With PBEsol, we obtain for Zr2PbSrO6 (I-42m, No. 121) (+3% [100] uniaxial strain, lateral dimensions fixed) a mean nearest-neighbour (NN) spacing of 2.208 angstrom, a shortest O nearest-neighbour distance of 2.088 angstrom and a distance from oxygen to the furthest atom in its first coordination sphere of 2.119 angstrom. With PBE, we obtain for a freestanding sheet of WSeTe (biaxial strain ε_∥ = +4.5%) a mean nearest-neighbour (NN) spacing of 2.652 angstrom, a height difference Δz between the highest and lowest atoms of 3.384 angstrom, a shortest W nearest-neighbour distance of 2.602 angstrom and a distance from tungsten to the furthest atom in its first coordination sphere of 2.754 angstrom.